Computed values

formula & symmetry & method & R(450 nm) [%] & R(550 nm) [%] & R(633 nm) [%] & R(650 nm) [%] \\
\hline
Ta$_{2}$Nb$_{3}$In & #123 & r2SCAN & 55 & 57 & 59 & 59 \\
MgGa$_{12}$ & #204 & r2SCAN & 90 & 91 & 91 & 91 \\
La$_{3}$Pd$_{3}$Ge & #44 & r2SCAN & 46 & 51 & 57 & 58 \\
In$_{4}$GaBi$_{2}$ & #65 & r2SCAN+rVV10 & 73 & 76 & 78 & 79 \\
Zr5Ru & P4/mmm & r2SCAN & 55 & 54 & 53 & 53 \\
LaAu$_{2}$Sn & #194 & r2SCAN & 46 & 47 & 50 & 51 \\
CaNi$_{2}$In$_{9}$ & #191 & r2SCAN & 68 & 68 & 72 & 72 \\
Ca$_{2}$YHfSb$_{4}$ & #10 & r2SCAN+rVV10 & 27 & 36 & 43 & 43 \\